Formula, Case, Method, Remark, Segregation energy from a substitutional site in bulk Cu (negative if bound) [eV]
Cu (fcc) sigma-3 (112)[1-10] symmetric tilt grain boundary containing Mn, "solute replacing Cu at the GB plane, 0.63 nm² of boundary per solute atom", r2SCAN meta-GGA, this method missed its lab check, 0.01